Calculated properties

- Mg2Pt6B (space group P4/mmm, No. 123): MVS density of states within about 0.4 eV of the Fermi energy 0.464 states/eV per atom
- TiNb3C2N2 (space group I4/mmm, No. 139), Hf replacing Nb (Hf_{Nb}) (next to 2 C and 4 N), on 1 of 12 sublattice sites: r2SCAN+SOC density of states within about 0.4 eV of the Fermi energy 0.391 states/eV per atom
- CaMg14Zr (space group P-6m2, No. 187), neutral Zr-on-Mg antisite defect (Zr_{Mg}) (next to 10 Mg and 2 Zr), 32-atom host supercell: DFT (PBEsol) density of states within about 0.4 eV of the Fermi energy 0.633 states/eV per atom
- Ca3MgIn12 (space group P4/mmm, No. 123): DFT (PBEsol) (remark: doubtful) density of states within about 0.4 eV of the Fermi energy 0.478 states/eV per atom
- V2MoAu (space group P4/mmm, No. 123), Zn replacing Au (Zn_{Au}), on 1 of 8 sublattice sites: r2SCAN meta-GGA density of states within about 0.4 eV of the Fermi energy 1.010 states/eV per atom
- W3MoGe2Si6 (space group C2/m, No. 12): HSEsol density of states within about 0.4 eV of the Fermi energy 0.079 states/eV per atom
- Co2Al3 (space group I4/mmm, No. 139), Cu replacing Co (Cu_{Co}), on 1 of 10 sublattice sites: HSE06 hybrid DFT density of states within about 0.4 eV of the Fermi energy 0.153 states/eV per atom, spin polarization near the Fermi level 34.51 %, M_tot per cell 7.518 μ_B, maximum local spin moment 1.279 μ_B
- AuAl (space group Pnma, No. 62), Ga replacing Au (Ga_{Au}), 12.5% Ga-doped: r2SCAN meta-GGA (remark: doubtful: the cells may differ in a second way, such as a distortion that only some of them made, so their differences needn't come from the stated change) density of states within about 0.4 eV of the Fermi energy 0.231 states/eV per atom